We ran GGA-PBEsol on VHf2C3 (P-3m1) and found that its DOS near EF (about ±0.4 eV) is 0.338 states/eV per atom.
We ran r2SCAN+SOC on a substitutional Ir impurity at the Ge site (Ir_{Ge}) (10-fold site) in Nb5Ge3 (Fmmm) (1 in 12) and found that its DOS near EF (about ±0.4 eV) is 0.432 states/eV per atom.
We ran HSE on Bi substituting for Hf (site 2 of 2) in BaHf3N4 (P63/mmc) (1 in 18) and found that its DOS near EF (about ±0.4 eV) is 0.217 states/eV per atom.
When a neutral Ru-on-Sc antisite defect (Ru_{Sc}) in Ru2ScGe2 (I4/mmm) (25-atom cell) is calculated with HSE, the DOS near EF (about ±0.4 eV) is 0.363 states/eV per atom.
We ran HSE on a neutral native Ba interstitial (Ba_{i}) in GaPtBa (P2_13) (24-atom cell) and found that its DOS near EF (about ±0.4 eV) is 0.401 states/eV per atom.
When In2Ba3Ge4 (C2/m) is calculated with optB88-vdW, the DOS near EF (about ±0.4 eV) is 0.237 states/eV per atom.
When a substitutional S impurity at the Se site (S_{Se}) in titanium monoselenide (P-6m2) (1 in 18) is calculated with r²SCAN, the DOS near EF (about ±0.4 eV) is 0.321 states/eV per atom.
When MoWS2Te2 (P2_1/m) is calculated with LDA, the DOS near EF (about ±0.4 eV) is 0.332 states/eV per atom.
When a neutral vacancy on the Rh sublattice (V_{Rh}) in Rh2MoMg (P4/mmm) (32-atom cell) is calculated with HISS, the DOS near EF (about ±0.4 eV) is 0.504 states/eV per atom.
When Ti6NbZrSi8 (P2/m) is calculated with GGA-PBEsol, the DOS near EF (about ±0.4 eV) is 0.599 states/eV per atom.
We ran LDA on a neutral Au-on-Pd antisite defect (Au_{Pd}) in In4AuPd (P4/mmm) (24-atom cell) and found that its DOS near EF (about ±0.4 eV) is 0.364 states/eV per atom.
When a neutral Cr-on-Fe antisite defect (Cr_{Fe}) in FeCr3Mo2 (R-3m) (24-atom cell) is calculated with r²SCAN, the DOS near EF (about ±0.4 eV) is 1.255 states/eV per atom.
We ran r²SCAN on a neutral Co vacancy (site 1 of 13) in Co13Pd (Cm) (42-atom cell) and found that its DOS near EF (about ±0.4 eV) is 0.842 states/eV per atom, its spin polarisation of the electronic states near the Fermi level is -69.06 %, its net spin magnetic moment per cell is 70 μB and its largest on-site spin moment is 1.984 μB.
When a substitutional Pd impurity at the Cu site (Pd_{Cu}) in Al7Cu2Hf3 (C2/m) (1 in 6) is calculated with r2SCAN+rVV10, the DOS near EF (about ±0.4 eV) is 0.303 states/eV per atom.
We ran r2SCAN+SOC on a substitutional C impurity at the N site (C_{N}) (next to 1 Hf, 4 Nb and 1 Ti) in NbTi2HfN4 (P4mm) (1 in 16) and found that its DOS near EF (about ±0.4 eV) is 0.398 states/eV per atom.
We ran r²SCAN on a neutral N interstitial in SrMg3Ag2 (P6/mmm) (36-atom cell) and found that its DOS near EF (about ±0.4 eV) is 0.451 states/eV per atom.
We ran HSE12 on a substitutional W impurity at the Ir site (W_{Ir}) in B2 AlIr (1 in 16) (remark: doubtful: a missing or small moment may come from starting with too little spin, or none) and found that its DOS near EF (about ±0.4 eV) is 0.137 states/eV per atom.
We ran HSE on Al8FeMn7 (Cmmm) (middle pair) and found that its DOS near EF (about ±0.4 eV) is 0.293 states/eV per atom, its spin polarisation of the electronic states near the Fermi level is -28.14 %, its net spin magnetic moment per cell is 50.33 μB and its largest on-site spin moment is 3.504 μB.
We ran BEEF-vdW on Hf3Rh3Ni2B (P-62m) and found that its DOS near EF (about ±0.4 eV) is 0.459 states/eV per atom.
We ran r2SCAN+SOC on a substitutional Sr impurity at the Ca site (Sr_{Ca}) (18-fold site) in PdPt3CaB (P6/mmm) (16.7% Sr) and found that its DOS near EF (about ±0.4 eV) is 0.410 states/eV per atom.
When TiNbSn4 (I4/mcm) is calculated with GGA-PBEsol, the DOS near EF (about ±0.4 eV) is 0.683 states/eV per atom.
When a substitutional Ga impurity at the Ge site (Ga_{Ge}) in Ru4Ca3Ge4 (I-43m) (1 in 12) is calculated with LDA, the DOS near EF (about ±0.4 eV) is 0.559 states/eV per atom.
We ran GGA-PBEsol on PtCo3Nb4Ge4 (Pm) and found that its DOS near EF (about ±0.4 eV) is 0.603 states/eV per atom and its NbCoGe–NbPtGe mixing energy (Pnma endmembers as reference) is -0.471 meV per atom.
We ran BEEF-vdW on a neutral vacancy on the N sublattice (V_{N}) in Zr3MgN (Pm-3m) (35-atom cell) and found that its DOS near EF (about ±0.4 eV) is 0.687 states/eV per atom.
We ran r2SCAN+D3(BJ)+SOC on Rh5Ir3 (Pmm2) and found that its DOS near EF (about ±0.4 eV) is 1.129 states/eV per atom.
We ran r²SCAN on a substitutional Pt impurity at the Rh site (Pt_{Rh}) in AuPd2RhBa6 (R3) (1 in 4) and found that its DOS near EF (about ±0.4 eV) is 0.593 states/eV per atom.
We ran GGA-PBEsol on a substitutional Al impurity at the Ga site (Al_{Ga}) (12-fold site) in Ga5IrZr3 (P31m) (1 in 15) and found that its DOS near EF (about ±0.4 eV) is 0.436 states/eV per atom.
We ran optB88-vdW on the neutral C interstitial (C_{i}) in NiMoB2 (P2_1/m) (32-atom cell) and found that its DOS near EF (about ±0.4 eV) is 0.341 states/eV per atom.
When a substitutional Zn impurity at the Al site (Zn_{Al}) (12-fold site) in Al5RhZr (P4/mmm) (10% Zn) is calculated with LDA, the DOS near EF (about ±0.4 eV) is 0.276 states/eV per atom.
When a neutral vacancy on the S sublattice (V_{S}) (site 1 of 4) in ReMoW2S8 (Imm2) (24-atom cell) is calculated with r2SCAN+rVV10, the DOS near EF (about ±0.4 eV) is 0.165 states/eV per atom.
When a substitutional Se impurity at the Te site (Se_{Te}) in In3Y10Te3 (P-62m) (1 in 6) is calculated with r2SCAN+rVV10, the DOS near EF (about ±0.4 eV) is 0.682 states/eV per atom.
We ran r2SCAN+SOC on a substitutional Sb impurity at the Ti site (Sb_{Ti}) in α-Cr2Ti (12.5% Sb) and found that its DOS near EF (about ±0.4 eV) is 0.601 states/eV per atom.